First-principles data

Mg₃Ge₂ in P4₃2₁2, tetragonal, (101)-oriented surface, 9.9 Å film by r²SCAN+SOC => electronic density of states near the Fermi level (within about 0.2 eV) 0.216 states/eV per atom
BaNi₂Si in R3̄m, rhombohedral by HSE06 => electronic density of states near the Fermi level (within about 0.2 eV) 0.559 states/eV per atom, avg. Fermi velocity vF 5.391 10⁵ m/s